1. silicon-I, defect pair of a substitutional Au dopant and a substitutional Al dopant, charge 0, spin 1, about C3v symmetry, nucleus: Au with 3 Si at 2.42 Å and 1 Al at 2.56 Å, part of the defect and with the most spin: HSE06 (remark: transition-metal guests' couplings missed their lab check; the ground state is unsure; the orbital term is left out, and may be large) isotropic ¹⁹⁷Au hyperfine coupling a -46.4 MHz, axial ¹⁹⁷Au hyperfine coupling b (A∥ = a + 2b) -10.4 MHz